Calculated properties

1. NaGaSSe (I212121, orthorhombic): r2SCAN+SOC electron effective mass m* 0.27 m0
2. RbNaLi2Se2 (P4mm, tetragonal): PBEsol+SOC electron effective mass m* 0.26 m0
3. InAt3 (C2/m, monoclinic): vdW-DF-cx electron effective mass m* 0.13 m0
4. NaAlP2SeS5 (P1, triclinic): r2SCAN+D3(BJ) electron effective mass m* 0.56 m0
5. GeSi7C8 (R3m, rhombohedral): DFT-r2SCAN electron effective mass m* 0.56 m0
6. TlMgBiBr6 (P312, trigonal): LAK electron effective mass m* 1.02 m0
7. CsKTe (P4/nmm, tetragonal): DFT-r2SCAN electron effective mass m* 0.28 m0
8. AgPbP (R3m): DFT-PBEsol (remark: doubtful: the gap is so narrow that the bands may be inverted) electron effective mass m* 0.06 m0
9. RbK2TlCl4 (P2/m, monoclinic): AK13 (remark: doubtful) electron effective mass m* 3.50 m0
10. Ba3La4S9 (R3, rhombohedral): DFT-r2SCAN electron effective mass m* 1.35 m0
11. NaLiZnSnSe4 (Pc, monoclinic): DFT-r2SCAN electron effective mass m* 0.30 m0
12. MnHfBr6 (R-3, rhombohedral): DFT-HSE06 electron effective mass m* 0.88 m0
13. Ag2SiSeTe2 (Cmc21, orthorhombic): DFT-PBEsol (remark: doubtful: the gap is so narrow that the bands may be inverted) electron effective mass m* 0.07 m0
14. CuAl2AsSe2 (I-4m2, tetragonal): mBJ electron effective mass m* 0.27 m0
15. NaBaAgSnSe4 (I-4, tetragonal): TM electron effective mass m* 0.23 m0
16. Tl4Au4Se2TeS (Imm2, orthorhombic): DFT-PBEsol electron effective mass m* 0.31 m0
17. BaPO3 (R3m): DFT (LDA) electron effective mass m* 1.19 m0
18. KInO2 (P63/mmc, hexagonal): AM05 electron effective mass m* 0.31 m0
19. AuF (I41/amd): DFT-r2SCAN (remark: doubtful) electron effective mass m* 1.46 m0
20. ScAgSe2 (P3m1): DFT-r2SCAN electron effective mass m* 0.89 m0
21. CsRbO (F-43m, cubic): DFT (LDA) electron effective mass m* 0.33 m0
22. Tl2LiAgThO4 (Cm): DFT-PBEsol electron effective mass m* 0.45 m0
23. YSbO4 (P21/c, monoclinic): mTASK electron effective mass m* 0.52 m0
24. Cs2SrMgBr6 (Fm-3m): r2SCAN+rVV10 electron effective mass m* 0.31 m0
25. CsRbCl2 (P4/mmm, tetragonal): DFT-r2SCAN electron effective mass m* 0.37 m0
26. Pt3TeO2Se3 (Cm, monoclinic): r2SCAN+rVV10 electron effective mass m* 0.58 m0
27. MgGeTeO6 (P312, trigonal): AK13 electron effective mass m* 0.56 m0
28. YGaSe3 (P3m1): r2SCAN+rVV10 electron effective mass m* 0.15 m0
29. CaMg2AsBi (P3m1, trigonal): DFT-PBEsol electron effective mass m* 0.08 m0
30. Mg2ZnCdSe4 (Cm): r2SCAN-L electron effective mass m* 0.17 m0
31. NaSrAlH6 (F-43m): DFT-PBEsol electron effective mass m* 0.49 m0
32. RaSnCl6 (R-3, rhombohedral): rev-vdW-DF2 electron effective mass m* 0.61 m0